crystal  case  method  remark  result
NO adlayer on the Si-terminated C49-TiSi₂(021) surface (a < c < b)  A = 1.36 nm²  RPBE//rev-vdW-DF2  not checked against measurements; at best metastable in rev-vdW-DF2  average adsorption energy per adsorbate at a coverage of 3.7 nm⁻² (negative if bound) -1.67 eV
NH₃ adsorbed on Si/Ti-terminated Ti₅Si₃(0001)  A = 1.44 nm²  optB88-vdW//rev-vdW-DF2  not checked against measurements; its magnetic state may differ from rev-vdW-DF2's; the program warned about an electronic state  average adsorption energy per adsorbate at a coverage of 5.6 nm⁻² (negative if bound) -0.94 eV
ethylbenzene adlayer on Ru(10-11)  1.59 nm² cell, PhEt: ethylbenzene  RPBE//rev-vdW-DF2  not checked against measurements; at best metastable in rev-vdW-DF2; a forced packing, past saturation  average adsorption energy per adsorbate at a coverage of 3.2 nm⁻² (negative if bound) 0.89 eV
NO(ads) on RuSi(110) (CsCl structure type), mixed Ru–Si termination  A = 0.97 nm²  r2SCAN+rVV10//rev-vdW-DF2  not checked against measurements; at best metastable in rev-vdW-DF2; lies above a mixture of thinner and denser layers in rev-vdW-DF2  average adsorption energy per adsorbate at a coverage of 13.4 nm⁻² (negative if bound) -0.88 eV; average adsorption energy per adsorbate at a coverage of 14.4 nm⁻² (negative if bound) -0.85 eV
an adlayer of CO on Si-terminated TaSi2(10-12)  1.53 nm² cell  RPBE//rev-vdW-DF2  not checked against measurements; lies above a mixture of thinner and denser layers in rev-vdW-DF2  average adsorption energy per adsorbate at a coverage of 7.9 nm⁻² (negative if bound) -0.51 eV
C₆H₆ adlayer on the W(110) surface  A = 1.78 nm²  optB88-vdW//rev-vdW-DF2  not checked against measurements; a forced packing, past saturation  average adsorption energy per adsorbate at a coverage of 3.9 nm⁻² (negative if bound) -0.84 eV
CO adlayer/HfSi(210) (Si-terminated, b < c < a)  A = 1.07 nm²  r2SCAN+rVV10//rev-vdW-DF2  not checked against measurements  average adsorption energy per adsorbate at a coverage of 0.9 nm⁻² (negative if bound) -1.51 eV; average adsorption energy per adsorbate at a coverage of 3.7 nm⁻² (negative if bound) -1.46 eV; average adsorption energy per adsorbate at a coverage of 5.6 nm⁻² (negative if bound) -1.37 eV; average adsorption energy per adsorbate at a coverage of 7.5 nm⁻² (negative if bound) -1.35 eV; average adsorption energy per adsorbate at a coverage of 9.4 nm⁻² (negative if bound) -1.25 eV; average adsorption energy per adsorbate at a coverage of 11.2 nm⁻² (negative if bound) -1.10 eV
an adlayer of PhEt on Mo(111)  1.2 nm² cell, PhEt: ethylbenzene  RPBE//rev-vdW-DF2  not checked against measurements  average adsorption energy per adsorbate at a coverage of 0.8 nm⁻² (negative if bound) -0.23 eV; average adsorption energy per adsorbate at a coverage of 1.7 nm⁻² (negative if bound) 0.05 eV; average adsorption energy per adsorbate at a coverage of 2.5 nm⁻² (negative if bound) 0.17 eV; average adsorption energy per adsorbate at a coverage of 3.3 nm⁻² (negative if bound) 0.60 eV